Formula	System	Functional	Remark	Reaction entropy at 298 K and 1 bar [J/(mol K)]	Zero-point contribution to the reaction enthalpy [kJ/mol]
gas-phase reaction HfCp2Cl2 + Si(OH)3(Si(OH)3) → Hf(Si(OH)3)Cp2Cl + SiCl(OH)3	second reactant: a molecular model of an oxygen vacancy, which is an Si-Si bond; surface modeled: silica	ωB97X-D3(BJ)	-	1.6	-1.7
the gas-phase ligand exchange HfCl4 + SiH2I2 → HfCl3I + SiH2ClI	-	ωB97X-D3(BJ)	-	14.5	0.8
the gas-phase ligand exchange MoO2I2 + SiH(CH3)3 → MoH(O)2I + SiI(CH3)3	-	ωB97X-D3(BJ)	-	9.8	-1.9
the gas-phase reaction Mo(N(CH3)2)4 + SiH3NHSiH3 → Mo(N(SiH3)2)(N(CH3)2)3 + HN(CH3)2	second reactant: a molecular model of an imide bridge; surface modeled: silicon nitride	ωB97X-D3(BJ)	-	7.3	4.5
gas-phase reaction Hf(CH3)2Cp2 + SiH(NH2)3 → HfH(CH3)Cp2 + Si(CH3)(NH2)3	second reactant: a molecular model of a hydride on nitride; surface modeled: silicon nitride	ωB97X-D3(BJ)	-	11.4	-1.7
the gas-phase oxidative addition Rh(CH2CHCH2)(CO)2 + HI → RhH(CH2CHCH2)I(CO)2	-	ωB97X-D3(BJ)	the path may end in a higher isomer of the product	-158.1	14.4
homogeneous gas-phase protolytic reaction between InF3 and HI producing InF2I and HF	-	ωB97X-D3(BJ)	-	2.6	7.3
the gas-phase addition MoO2Br2 + H2 → Mo(OH)2Br2	-	ωB97X-D3(BJ)	-	-88.6	25.4
the gas-phase reaction MoCl5 + Si(OCH3)(OSiH3)3 → Mo(OSi(OSiH3)3)Cl4 + CH3Cl	second reactant: a molecular model of a methoxy group; surface modeled: silica	ωB97X-D3(BJ)	-	-52.1	-1.2
the gas-phase ligand exchange WOF4 + AlH(CH3)2 → WH(O)F3 + Al(CH3)2F	-	ωB97X-D3(BJ)	-	18.7	4.3
gas-phase formation of TiHBr3 and SiBr(CH3)3 from TiBr4 and SiH(CH3)3 via ligand exchange	-	ωB97X-D3(BJ)	-	19.6	-3.7
gas-phase silylation MoH2Cp2 + SiH4 → MoH(SiH3)Cp2 + H2	-	ωB97X-D3(BJ)	-	-26.9	-7.5
gas-phase reaction MoH2Cp2 + Si(O)(OSiH3)2 → MoH(OSiH(OSiH3)2)Cp2	second reactant: a molecular model of a silanone, which is an Si=O; surface modeled: silica	ωB97X-D3(BJ)	-	-199.0	11.0
gas-phase formation of VH(O)Cl2 and AlH2Cl from VOCl3 and AlH3 via ligand exchange	-	ωB97X-D3(BJ)	-	28.8	3.2
the gas-phase protolysis MoO2Br2 + H2O2 → MoO2(OOH)Br + HBr	-	ωB97X-D3(BJ)	-	-13.3	-10.0
gas-phase formation of GeCl3CH3 and Al(CH3)2Cl from GeCl4 and Al(CH3)3 via ligand exchange	-	ωB97X-D3(BJ)	-	15.7	5.5